Computed values

Within DD-r²SCAN, Si substituting for Hf (Si_Hf) in orthorhombic hafnium dioxide [Pca21, no. 29] (most stable configuration of each charge state) (remark: the supercell may bias an open shell's anisotropy; not checked against measurements) is found to have a min eig(Pij), elastic dipole tensor, q = -1, EF − E_VBM = 0 (positive for expansion) of 2.9 eV, an elastic dipole tensor, middle principal component, q = -1, EF at VBM, positive if the defect expands the lattice of 4.6 eV and a largest principal value of the elastic dipole tensor in charge state -1 with the Fermi level at the VBM (positive for lattice expansion) of 7.3 eV. The N–vacancy complex (N_O–V_In) in c-indium sesquioxide (most stable configuration of each charge state) was studied in DD-r²SCAN (remark: the supercell may bias an open shell's anisotropy; not checked against measurements), where its algebraically smallest eigenvalue of Pij, the elastic dipole tensor, in the 0 charge state (positive if the crystal expands) equals -3.0 eV, its P2 (q = 0), elastic dipole tensor eigenvalue with P1 ≤ P2 ≤ P3 (positive for expansion) equals 5.5 eV and its maximum eigenvalue of the elastic dipole tensor Pij for q = 0 (positive = expansive) equals 6.4 eV.